When a surface Ga atom (bonded to 3 As, and to O of the adsorbate; 0.6 Å below the adsorbate-free surface's top heavy atom) beside intact adsorbed acetic acid on bare In0.5Ga0.5As (110) substrate (coverage 0.69 per nm²) is calculated with r²SCAN ΔSCF on r²SCAN+rVV10 geometries (remark: its lab check passed, but had no case like this; the alloy is an ordered stand-in; its calibration, in a metal, may not carry over), the core-level Ga 2p3/2 binding energy (from the vacuum level of the adsorbate-free surface, calibrated to one measured line) is 1121.93 eV.

When an O atom (neighbours Ga at 1.83 Å (which has 4 O), In at 2.14 Å (7 O), In at 2.33 Å (5 O); H at 2.24 Å; 2.24 Å from the defect) at an O vacancy holding one H (charge -1; as H on metal; the missing O was bonded to 2 In and 1 Ga; nearest metals Ga at 1.6 Å, In at 1.9 Å, In at 2.4 Å, In at 3.1 Å and Ga at 3.1 Å) in a-InGaO (In:Ga = 2:1) is calculated with LAK on r²SCAN geometries (remark: such values missed their lab check; a learned potential made the glass; metals trap two of the electrons, and in HSE06 such forms are almost never as stable as charge +1), the quadrupole coupling C_Q of ¹⁷O is 2.98 MHz and the field-gradient asymmetry η is 0.89.

When a freestanding HfO2 membrane with (001) faces and 6 cation layers, derived from the polar oIII polymorph (Pca2_1) (polar axis c, 1×2 cell, with 2 × (OH⁻ added on the positive face and H⁺ added on the negative face), doped with 1 La for Hf and 1 interstitial H per 52 Å² cell, dopants in the outermost cation layer at the polarization's negative face) is calculated with r²SCAN+rVV10 (remark: not checked against measurements), the mean change on doping in the bond vectors of cation layer 1 (counted from the polarization's positive face) is 0.00 Å, the mean change on doping in the bond vectors of cation layer 2 (counted from the polarization's positive face) is 0.01 Å, the mean change on doping in the bond vectors of cation layer 3 (counted from the polarization's positive face) is 0.02 Å, the mean change on doping in the bond vectors of cation layer 4 (counted from the polarization's positive face) is 0.05 Å, the mean change on doping in the bond vectors of cation layer 5 (counted from the polarization's positive face) is 0.17 Å and the mean change on doping in the bond vectors of cation layer 6 (counted from the polarization's positive face) is 0.32 Å.

When Ti on Hf's site next to a vacancy of Si in HfSiO4 (space group I41/amd) (in its lowest form at each charge) is calculated with DD-r²SCAN (remark: not checked against measurements), the transition level above valence band (-1/-3) is 3.52 eV, the pressure coefficient of the transition level's height above the valence band (-1/-3) is 14 meV/GPa and the pressure coefficient of the transition level's depth below the conduction band (-1/-3) is 10 meV/GPa.

When one HCl molecule on a freestanding single h-BN layer with a 10-atom fused double-ring pore whose 8 rim atoms are each mono-H-terminated (the relaxed defect's two sides differ, and one is called the upper) is calculated with HSE06-D3(BJ) on r²SCAN+rVV10 geometries (remark: r2SCAN+rVV10 missed its lab check on the few such cases measured; partly strain, at r2SCAN+rVV10's lattice constant), the barrier to pass through the sheet from its deepest physisorption well is 0.51 eV.

We ran LAK on r²SCAN geometries on a Zn atom (neighbours O at 1.93, 1.95, 2.02, 2.25 and 2.32 Å; nearest metal Ga at 2.99 Å; 5.19 Å from the defect) at an O vacancy holding one H (charge 0; as H on metal; the missing O was bonded to 2 Ga and 2 Zn; nearest metals Ga at 1.8 Å, Ga at 2.1 Å, Zn at 2.5 Å, Zn at 2.9 Å and Zn at 2.9 Å) in amorphous InGaZnO_x (In/Ga/Zn molar ratio 1/3/6) (remark: a learned potential made the glass; this form is never the stable one in HSE06) and found that its net s spin on the atom (in its PAW sphere) is 0.003 electrons, its net p spin on the atom (in its PAW sphere) is 0.002 electrons and its net d spin on the atom (in its PAW sphere) is 0.002 electrons.

We ran LAK on r²SCAN geometries on a Ga atom (bonded to 5 O; to 6 O without the defect; 2.21 Å from the defect) at an O vacancy holding one H (charge +1; as H on metal; the missing O was bonded to 1 In and 2 Ga; nearest metals Ga at 1.9 Å, Ga at 2.2 Å, In at 2.8 Å, In at 3.4 Å and In at 3.5 Å) in amorphous InGaZnO_x (In/Ga/Zn molar ratio 3/1/1) (remark: such values missed their lab check; a learned potential made the glass) and found that its quadrupole coupling C_Q of ⁷¹Ga is 21.0 MHz.

We ran r²SCAN+rVV10 on a gain peak (mostly the antisymmetric deformation of CH3 bonded to Si) in the infrared difference spectrum (after less before, reacting groups only, field normal to the surface, 20 cm-1 line width) of the step SiMe3(NMe2) → SiMe3* + NMe2* on clean α-quartz SiO2(0001), its surface capped by siloxane (Si-O-Si) bridges (1.4 nm² cell) (remark: such values missed their lab check in r2SCAN+rVV10; the product may have lower forms) and found that its harmonic wavenumber is 1455 cm-1.

When the reactant-side complex along the gas-phase abstraction path from ZrF4 + SiCl3 to ZrF3 + SiCl3F (doublet) is calculated with ωB97M-V//ωB97X-D3(BJ) (remark: not checked against measurements), the enthalpy at 298 K relative to the separated reactants is -20.7 kJ/mol.

When an added oxygen atom in amorphous Ni50Ta50 (mean over cells, without zero-point energy) is calculated with DFT (r2SCAN) (remark: not checked against measurements; the glass itself settled at a site, which makes this unsure; a most stable site has a host atom moved to another place, and a lower one may have been missed; for H in metallic glasses such barriers are mostly above the measured ones; a learned potential made the glass), the activation energy of diffusion is 2.11 eV.

We ran B2GP-PLYP-D3(BJ)//ωB97X-D3(BJ) on the gas-phase dissociative electron attachment e⁻ + Si(GeH3)(NMe2)3 → Si(NMe2)3 + GeH3⁻ (remark: not checked against measurements) and found that its thermochemical threshold energy at 0 K is 1.74 eV.

We ran B2GP-PLYP-D3(BJ)//ωB97X-D3(BJ) on the gas-phase ion-pair formation e⁻ + Zr(OMe)4(SMe2) → Zr(OMe)4⁻ + Me2S⁺ + e⁻ (remark: not checked against measurements) and found that its thermochemical threshold energy at 0 K is 9.59 eV.

We ran hybrid DFT (HSE06) on a Ni-for-Y substitution (NiY) in cubic yttrium oxide (space group Ia-3, #206) (charge -2, spin 1/2, on the Y site with 6 O at a mean 2.28 Å, about C1 symmetry, nucleus: Y with 6 O at 2.22 to 2.33 Å, 3.24 Å from the atom with the most spin) (remark: hardly checked against measurements for such a metal; the isotropic part lacks core polarization) and found that its principal ⁸⁹Y hyperfine value (smallest in size) is 3.12 MHz, its principal ⁸⁹Y hyperfine value (middle in size) is 3.19 MHz and its principal ⁸⁹Y hyperfine value (largest in size) is 3.68 MHz.

When rhodium silicide (RhSi) (space group P213, #198) (B20 structure, in shear on (001) along [110], other stresses relaxed) is calculated with DFT (r2SCAN), the distance between the Rh-Rh neighbours that the load stretches most (at 0% shear strain) is 2.891 Å, the distance between the Rh-Rh neighbours that the load stretches most (at 1.4% shear strain) is 2.908 Å, the distance between the Rh-Rh neighbours that the load stretches most (at 3.5% shear strain) is 2.935 Å, the distance between the Rh-Rh neighbours that the load stretches most (at 7% shear strain) is 2.984 Å, the distance between the Rh-Rh neighbours that the load stretches most (at 10.5% shear strain) is 3.042 Å and the distance between the Rh-Rh neighbours that the load stretches most (at 14% shear strain) is 3.110 Å.

We ran HSE06 on r²SCAN geometries on an H atom (neighbours In at 1.80 Å (which has 5 O); nearest O at 2.41 and 2.67 Å) at an O vacancy with one H 4.0 Å away (charge 0; as H on metal; the missing O was bonded to 2 In and 2 Zn; the metals nearest to the vacant site are Ga at 1.8 Å, In at 2.0 Å, Zn at 2.1 Å, Zn at 2.8 Å and Zn at 3.3 Å) in amorphous InGaZnO_x (In/Ga/Zn molar ratio 1/1/2) (remark: not checked against measurements; a learned potential made the glass; this form is never the stable one in HSE06) and found that its isotropic ¹H hyperfine coupling is 11 MHz, its principal ¹H hyperfine value (smallest in size) is 9.7 MHz, its principal ¹H hyperfine value (middle in size) is 10.5 MHz and its principal ¹H hyperfine value (largest in size) is 12.9 MHz.

When Y/Mo co-substituted Pca2₁ Hf0.5Zr0.5O2 (Y on 12.5% of cation sites, Mo on 6.25% of cation sites) (stress-free, one quasi-random Hf13Zr13Y4Mo2O64 cell, single domain, axis 1 the long one and 3 along the polarization as counted from fluorite) is calculated with DFT (LDA) (remark: not checked against measurements), the elastic constant C44 is 82 GPa, the elastic constant C55 is 79 GPa and the elastic constant C66 is 115 GPa.

We ran CCSD(T)//ωB97X-D3(BJ) on the gas-phase dissociative electron attachment e⁻ + Ni(MeCp)(OH) → Ni(MeCp) + OH⁻ (remark: not checked against measurements) and found that its thermochemical threshold energy at 0 K is 2.39 eV.

When antipolar orthorhombic (Pbca) Hf0.5Zr0.5O2 with Zn on 6.25% of the cation sites and W on 6.25% of the cation sites (stress-free, one quasi-random Hf14Zr14Zn2W2O64 cell) is calculated with DFT (LDA) (remark: not checked against measurements), the calculated band gap (counting any defect levels) is 2.40 eV.

We ran BEEF-vdW + harmonic transition-state theory on rescaled rev-vdW-DF2 geometries and vibrations on out-diffusion of C toward the ferromagnetic Ni(111) surface (2.1 C atoms/nm², from its most stable site 2.15 to 4.3 Å deep to that up to 2.15 Å deep) (remark: the same calculation in rev-vdW-DF2 missed its lab check) and found that its log10 of the rate constant in s⁻¹ (200 °C) is -6.3, its log10 of the rate constant in s⁻¹ (300 °C) is -2.9 and its log10 of the rate constant in s⁻¹ (400 °C) is -0.5.

When Al(C2H5)F2 surface species on a Ni2Al3(10-11) slab with aluminum termination is calculated with RPBE//rev-vdW-DF2 (remark: the same calculation in rev-vdW-DF2 missed its lab check on binding energies), the harmonic free energy of adsorption at 10 Pa (200 °C) is -0.37 eV, the harmonic free energy of adsorption at 10 Pa (300 °C) is -0.10 eV and the harmonic free energy of adsorption at 10 Pa (400 °C) is 0.17 eV.

When an O atom (bonded to 3 Ga; to 3 Ga and 1 Zn without the defect; 2.96 Å from the defect) at interstitial H (charge +1; as a hydroxyl; nearest metals Ga at 2.3 Å, Ga at 2.4 Å, Ga at 2.6 Å, Ga at 3.3 Å and Ga at 3.3 Å) in a-GaZnO (Ga:Zn = 2:1) is calculated with DFT (r2SCAN) (remark: not checked against measurements; a learned potential made the glass; without the cell's charged background, about 0.2 eV higher per unit of positive charge; with the core hole its sign may differ), the initial-state O 1s binding-energy shift (relative to its element's mean in the defect-free film) is 0.34 eV and the initial-state O 1s binding-energy shift (relative to the same atom without the defect) is 0.10 eV.

We ran r²SCAN ΔSCF on HSE06 geometries on a Zr atom (bonded to 6 O at 2.08 to 2.45 Å and 1 F at 2.16 Å; bonded to the added F; 1.8 Å into the orthorhombic Hf0.5Zr0.5O2 from the interface) at an O vacancy with added F (charge -1; 0.7 Å into the orthorhombic Hf0.5Zr0.5O2 from the interface) in a stack of orthorhombic Hf0.5Zr0.5O2(100) on amorphous SiO2 (remark: atoms' shifts narrowly missed their lab check; one small model of the interface; the alloy is an ordered stand-in) and found that its core-level Zr 3d binding-energy shift (relative to the mean line inside the orthorhombic Hf0.5Zr0.5O2 without the defect) is -2.15 eV.

When P diffusion along the (21-31) twin boundary in hcp Ru is calculated with DFT (PBEsol) (remark: the same calculation in r2SCAN missed its lab check), the energy of the substitutional P above the most stable state of P there is 0.18 eV, the energy of the pair of substitutional P and a vacancy on Ru sites above the most stable state of P there is 1.48 eV and the energy of the P interstitial or interstitialcy above the most stable state of P there is 0.00 eV.

When the band of the antisymmetric Si-C stretch of CH3 bonded to Si (mixed with the rock of CH3 bonded to Si; skeletal bend at Si bonded to two C and two N; the higher in wavenumber of 2 such; one mode per cell) at the reacting site after the step N-H* + SiMe2(NMe2)2 → N-SiMe2(NMe2)* + HNMe2 on NH2/NH-terminated β-Si3N4(0001) (6.0 NH2 nm⁻², 6.0 NH nm⁻²) (1.5 nm² cell) is calculated with DFT (PBEsol) (remark: such values missed their lab check in r2SCAN+rVV10; the product may have lower forms), the harmonic wavenumber is 761 cm-1.